DFT results

Task: estimate the r2SCAN+rVV10 result for the etch step (*N)2(*NH)Zr(NH2) + HF(g) + H2O(g) → (*N)2(*NH)ZrF + H2O(g) + NH3(g) (HF replacing NH2, with H2O as the proton's relay; Zr in place of the reacting Si atom; the site also has a dative bond to *NH) on β-Si3N4(0001) with 6.0 NH2 and 6.0 NH per nm² (1.50 nm² cell) (remark: a proton is already shared or passed in the adsorbed state).
Answer: zero-point correction to the co-adsorption energy of both molecules before reaction 0.21 eV

Q: What does r2SCAN+rVV10 give for the etch step (*O)SiF3 + HF(g) + MeOH(g) → *OH + CH3OH(g) + SiF4(g) (HF breaking the last Si-O back bond, with MeOH as the proton's relay; once the site has reacted with 2 HF) on OH-functionalized amorphous SiO2 at 4.1 OH/nm² (at the Si that starts bonded to F at 1.56, F at 1.57, F at 1.57 and O at 1.60 Å, whose 1.60 Å bond breaks, 1.45 nm² cell) (remark: one patch of a glass that a learned potential made; one site of one small amorphous model; the surface is metastable, as it has a lower form)?
A: The zero-point correction to the co-adsorption energy of both molecules before reaction is 0.14 eV and the zero-point correction to the reaction energy (from the separated reactants to the separated products) is 0.06 eV.

Task: estimate the r2SCAN+rVV10 result for the etch step *Al + *NH + HCl(g) + H2O(g) → *Al-Cl + *NH-H + H2O(g) (HCl splitting its H-Cl bond over Al and NH, with H2O as the proton's relay) on (10-10)-oriented AlN with one Al–OH bond per surface Al and one N–H bond per surface N (0.93 nm² cell) (remark: the surface is metastable, as it has a lower form).
Answer: zero-point correction to the co-adsorption energy of both molecules before reaction 0.15 eV and zero-point correction to the reaction energy (from the separated reactants to the separated products) 0.14 eV

Task: estimate the r2SCAN+rVV10 result for the etch step *AlF2 + *O + HF(g) + H2O(g) → *AlF2-F + *O-H + H2O(g), where F is shared with Al (HF splitting its H-F bond over AlF2 and O, with H2O as the proton's relay) on non-crystalline Al2O3 bearing 7.2 fluorine atoms per nm² (at a site with one Al that starts bonded to F at 1.65, F at 1.72, O at 1.79 and O at 1.82 Å, 1.11 nm² cell) (remark: one patch of a glass that a learned potential made; one site of one small amorphous model; the surface is metastable, as it has a lower form).
Answer: zero-point correction to the co-adsorption energy of both molecules before reaction 0.19 eV